Task: estimate the DFT (r2SCAN) result for the Σ29 (423)[11-2] symmetric tilt grain boundary in diamond-cubic C (remark: not checked against measurements; may not be converged).
Answer: work of separation (W_sep) 7.92 J/m²